First-principles data

compound, symmetry, case, theory, remark, result
hexagonal La4Zn3Si5, P-6m2, "mercury atom occupying a zinc lattice site (Hg_Zn) (site 2 of 2), 1 out of 9", HISS, -, "near-Fermi-level density of states (DOS, window half-width ≈ 0.4 eV) 0.360 states/eV per atom"
tetragonal YNi2Sb2, P4/nmm, -, OFR2, doubtful: it includes the strain energy of another functional's geometry, heat of formation -0.60 eV/atom
Ca5Pd4Ag, P4/mmm, "(110) surface, 9.9 Å film", r2SCAN meta-GGA, -, "near-Fermi-level density of states (DOS, window half-width ≈ 0.2 eV) 0.334 states/eV per atom"
ordered MoS0.5Se0.5Te, -, "bismuth atom occupying a selenium lattice site (Bi_Se) in a sheet, 1 out of 6", N12, doubtful: it includes the strain energy of another functional's geometry, substitution energy E_sub 2.01 eV